DFT results

near-interface O interstitial in HfSiO4/Si(001), 0.7 Å into the Si from interface 2, the lower (001) face of Si against HfSiO4, bonded to 2 Si at charge 0 | hybrid DFT (HSE06) (remark: one site in one model; shallow levels aren't counted) | equilibrium charge state for any Fermi level position in the Si gap 0.00 e
O dangling bond (backed by one Si) with Cl in place of the O near the interface of SiO2 on Si(001) (model 2), 3.8 Å into the amorphous SiO2 from interface 2 | DFT (r2SCAN) (remark: one site in one model; shallow levels aren't counted) | equilibrium charge state for any Fermi level position in the Si gap 0.00 e
N on Si's site with added H near the interface of Si4O5N2 on Si(001), 3.9 Å into the Si from interface 1 | hybrid DFT (HSE06) (remark: one site in one model; shallow levels aren't counted) | equilibrium charge state for any Fermi level position in the Si gap 0.00 e